Calculated properties

compound & space group & case & method & remark & result & observed \\
\hline
Ga2Ti2O7 & P21/c, no. 14 & Zn_Ga, site fraction 1/8 & r²SCAN+D3(BJ) & - & theoretical maximum bandgap in the neighbourhood of the Fermi energy 2.620 eV; theoretical energy separation between the highest filled and lowest empty states 0.854 eV & - \\
Cd4HgSeTe4 & I-4, no. 82 & As_Te, site fraction 1/12 & LDA & doubtful: it includes the strain energy of another functional's geometry & substitution energy E_sub 1.3 eV & - \\
KTlSe2 & I4/mcm, no. 140 & Ne_i^×, relative to the pure elements, supercell of 32 atoms & r²SCAN+D3(BJ) & - & formation enthalpy 1.3 eV & - \\
Ru5PdGa6 & Immm, no. 71 & (001)-oriented surface, 6.4 Å thick film & HSE06 & - & theoretical energy band gap 0.0 eV & - \\
Cr4Fe & C2/m & (010) surface, 8.0 Å film & PBEsol & - & E_vac − E_F 5.0 eV & - \\
NaCrSe2 & P-3m1 & Mn substituting for Cr, 1 in 9 & HSE06 & - & theoretical maximum bandgap in the neighbourhood of the Fermi energy 1.040 eV; theoretical energy separation between the highest filled and lowest empty states 0.528 eV; total spin magnetic moment of the cell 28 μB; largest on-site spin moment 4.177 μB & - \\
MgZn5S4Se2 & P3m1, no. 156 & I_Se (next to 3 Mg and 1 Zn), site fraction 1/6 & LDA & doubtful: it includes the strain energy of another functional's geometry & substitution energy E_sub 1.8 eV & - \\
CoNiAl6 & R3m, no. 160 & (11-20)-oriented surface, 5.5 Å thick film & r2SCAN & - & total magnetic moment per atom 0.3 μB per atom & - \\
Mg4CuO5 & I4/mmm, no. 139 & (110)-oriented surface, 8.4 Å thick film & LDA & - & total magnetic moment per atom 0.0 μB per atom & - \\
Ti12InSn3 & Pmmm & neutral Sn vacancy (site 1 of 2), 32-atom cell, from the pure elements & r²SCAN+SOC & - & formation enthalpy 4.5 eV & - \\
LiAgAl2Sn2Se8 & Imm2, no. 44 & - & r2SCAN & - & theoretical density 5.206 g/cc; nearest-neighbor distance averaged over all atoms 2.578 Å; a-axis length 7.647 Å; cell parameter along the b axis 7.912 Å; unit-cell edge length c 10.94 Å; average distance from Ag to its 4 nearest neighbors 2.582 Å & - \\
MgY2Te4 & I41/amd, no. 141 & Cu_Mg, site fraction 1/4 & r2SCAN & - & substitution energy E_sub 2.6 eV & - \\
Na2Tl3Br5 & C2/m, no. 12 & (100)-oriented surface, 12.7 Å thick film & PBEsol & - & conduction band minimum below the vacuum level 3.1 eV & - \\
Bi3Sb3Se2Te7 & P1, no. 1 & Se_i^×, relative to the pure elements, supercell of 30 atoms & LDA & doubtful: it includes the strain energy of another functional's geometry & formation enthalpy 0.6 eV & - \\
Sr4Mg3 & Cmmm, no. 65 & Zn_Mg, site fraction 1/12 & HSE12 & - & average DOS within approximately ±0.4 eV of the Fermi level 0.820 states/eV per atom & - \\
SrNiRuGe2 & F222, no. 22 & - & HSEsol & doubtful: the cell and its end members may not have kept one structure & alloy formation enthalpy from the I4/mmm parent compounds SrRu2Ge2 and SrNi2Ge2 -13.20 meV atom⁻¹ & - \\
Zr3AlN & Cmcm, no. 63 & - & HSE06 & - & average DOS within approximately ±0.4 eV of the Fermi level 0.415 states/eV per atom & - \\
TaPtSe3Te & Cm, no. 8 & ultrathin sheet, 1-layer slab & HSE06+D3(BJ) & doubtful: it includes the strain energy of another functional's geometry & formation energy -0.3 eV per atom & - \\
NbRuGe & P-6m2, no. 187 & (11-20)-oriented surface, 10.6 Å thick film & HSE06 & doubtful: it includes the strain energy of another functional's geometry & surface energy σ 2.6 J/m^2 & - \\
Al4PSb3 & Cm, no. 8 & - & r2SCAN & - & a-axis length 7.353 Å; cell parameter along the b axis 4.247 Å; unit-cell edge length c 14.12 Å; theoretical density 3.856 g/cc; nearest-neighbor distance averaged over all atoms 2.556 Å; average distance from Al to its 4 nearest neighbors 2.605 Å & - \\
WPd4 & R-3m, no. 166 & (10-11)-oriented surface, 7.1 Å thick film & HSE06 & - & E_vac − E_F 4.8 eV & - \\
Si & P21/m & (010) surface, 3.8 Å film, hydrogen-capped & r2SCAN & - & theoretical energy band gap 3.3 eV & bulk Si (diamond structure, Fd-3m): band gap = 1.1 eV (0 K) \\
barium cobaltite (BaCoO3) & R-3m, no. 166 & Mn_Co (site 1 of 2), site fraction 1/6 & PBEsol & - & a-axis length 5.573 Å; unit-cell edge length c 20.58 Å; avg. dopant–NN distance (6 neighbors) 1.878 Å; relative change in mean atomic volume 0.425 % & - \\
Sr9In3O2 & P-3m1, no. 164 & - & vdW-DF3-opt1 & - & average DOS within approximately ±0.4 eV of the Fermi level 0.823 states/eV per atom & - \\
NiAg2Cu4 & I4mm, no. 107 & (100)-oriented surface, 5.5 Å thick film & PBEsol & doubtful: the cells may differ in a second way, such as a distortion that only some of them made, so their differences needn't come from the stated change & E_vac − E_F 4.6 eV & - \\
V4Ni2P3 & - & (010) surface slab, ~10 Å slab cut parallel to the {10-10} planes of the hexagonal parent structure & PBEsol & - & E_vac − E_F 4.2 eV & - \\
Ca2PN3 & Cmce, no. 64 & (001)-oriented surface, 5.6 Å thick film & LDA & doubtful: it includes the strain energy of another functional's geometry & surface energy σ 1.4 J/m^2 & - \\
IrCo & Pnma, no. 62 & (001)-oriented surface, 10.3 Å thick film & PBEsol & - & theoretical energy band gap 0.0 eV & - \\
AgCuS & Pnma & (100) surface, 4.0 Å film & r²SCAN+D3(BJ)-ATM & - & IP 3.3 eV & - \\
Y4TeS4 & P-1, no. 2 & - & r2SCAN & - & average DOS within approximately ±0.4 eV of the Fermi level 0.370 states/eV per atom & - \\
Sc6Te5 & C2/m & - & r2SCAN & - & average DOS within approximately ±0.4 eV of the Fermi level 0.900 states/eV per atom & - \\
TiAu3Zn2 & P4/mmm, no. 123 & - & HSE06 & doubtful: it includes the strain energy of another functional's geometry & formation energy -0.3 eV per atom & - \\